First-principles data

Compound	Case	Method	Remark	Result
the gas-phase protolysis Cu(acac)2 + (CH3)2NNH2 → Cu(CH3N(CH3)NH)(acac) + Hacac	Hacac: acetylacetone (enol), acac: acetylacetonate	PBE0-D3(BJ)//ωB97X-D3(BJ)	the same calculation in ωB97M-V missed its lab check on activation energies; the saddle lies below the separated products	activation enthalpy at 298 K (from separated reactants, doublet path) 34.4 kJ/mol
gas-phase reaction between AlH(CH₃)₂ and atomic O yielding AlH(CH₂)(CH₃) and OH by abstraction	-	PW6B95-D3(BJ)//ωB97X-D3(BJ)	the same calculation in ωB97M-V missed its lab check on activation energies; the saddle lies below the separated products	activation enthalpy at 298 K (from separated reactants, triplet path) -111.6 kJ/mol
vapor-phase protolysis InCp + HI → InI + C5H6	-	CCSD(T)//ωB97X-D3(BJ)	the same calculation in ωB97M-V missed its lab check on activation energies; its basis overbinds saddles with such heavy atoms, so the barrier is probably too low	activation enthalpy at 298 K (from separated reactants, singlet path) 40.6 kJ/mol
gas-phase abstraction Cu(hfac)(cod) + OH → Cu(cyclo[CH2CH2CHCHCH2CHCHCH])(hfac) + H2O	cod: 1,5-cyclooctadiene, hfac: hexafluoroacetylacetonate	ωB97M-V//ωB97X-D3(BJ)	this method missed its lab check on activation energies	activation enthalpy at 298 K (from separated reactants, doublet path) -54.9 kJ/mol